Computed values

r2SCAN shifted to the HSE06 gap predicts that Ruddlesden-Popper Sr₂HfO₄ (#139) has an ordinary-ray index of refraction at a wavelength of 589 nm of 1.91 and an index of refraction along c at a wavelength of 589 nm of 1.95.
r2SCAN+U predicts that monoclinic CaLaV₂O₆ (calcium lanthanum vanadium oxide) (#6) has a calculated E_g^dir of 0.70 eV.
DFT (r2SCAN) gives trigonal CsAl(SeO₄)₂ (#147) a cell volume per atom of 16.0 Å³/atom.
DFT (r2SCAN) gives trigonal CaMg₂N₂ (calcium magnesium nitride) (#164) a band gap pressure coefficient of 59.9 meV/GPa, a calculated change in band gap per unit volumetric strain of -6.60 eV, a calculated rate of change of the minimum vertical gap with the natural logarithm of volume of -6.60 eV and an inverse volume compressibility of 110 GPa.
r2SCAN+rVV10 gives orthorhombic Rb₃PtO₂ (rubidium platinum oxide) (#58) a cell volume per atom of 24.4 Å³/atom.
DFT (r2SCAN) gives monoclinic Nd(HF)(BF₄)₂F (#11) a rigidity modulus of 21.1 GPa, an elastic modulus (E) of 54.6 GPa, a Poisson's ratio of 0.30, a density ρ of 3.52 g cm⁻³, an inverse volume compressibility of 43.7 GPa and an A_U of 1.3.
DFT (r2SCAN) gives tetragonal Pt-Ti-Al compound Pt₂TiAl (#139) a cell volume per atom of 15.1 Å³/atom.
hybrid DFT (HSE06) gives Sr3Ni6Sb4As2 (Immm) a calculated band gap of 0.00 eV.